Simulation summary

According to r2SCAN, La5YSn3 (space group P63/mcm) has a ρλ along the worst axis of 54.6 ×10⁻¹⁶ Ω m² and a transport spin polarization of 9 %. At the r2SCAN level, Ca3RhZn2 (space group Pnma, orthorhombic) shows a ρλ along the worst axis of 49.5 ×10⁻¹⁶ Ω m². According to r2SCAN, La4In2C (space group I4_1/amd, tetragonal) has a ρλ along the worst axis of 45.9 ×10⁻¹⁶ Ω m². According to r2SCAN, Ni5InSb (space group P4/mmm, tetragonal) has a ρλ along the worst axis of 31.0 ×10⁻¹⁶ Ω m². According to r2SCAN, D023 Pd3Tl has a ρλ along the worst axis of 43.3 ×10⁻¹⁶ Ω m². At the r2SCAN level, Sc6Co5Ni (space group Cmmm, orthorhombic) shows a ρλ along the worst axis of 16.0 ×10⁻¹⁶ Ω m² and a transport spin polarization of 60 %. At the r2SCAN level, BaRh6Sb4 (space group P-6m2, hexagonal) shows a ρλ along the worst axis of 21.4 ×10⁻¹⁶ Ω m². According to r2SCAN, Ni8Al2Sn (space group C2/m) has a ρλ along the worst axis of 11.4 ×10⁻¹⁶ Ω m². According to r2SCAN, NiPt5 (space group Cmmm) has a ρλ along the worst axis of 9.10 ×10⁻¹⁶ Ω m² and a transport spin polarization of 2 %. According to r2SCAN, MnNiP (space group P-62m, hexagonal) has a ρλ along the worst axis of 51.1 ×10⁻¹⁶ Ω m². At the r2SCAN level, Ba2AuIn (space group P4/mmm) shows a ρλ along the worst axis of 23.6 ×10⁻¹⁶ Ω m². According to r2SCAN, Hf2Zn3Ga (space group Pmm2) has a ρλ along the worst axis of 20.9 ×10⁻¹⁶ Ω m².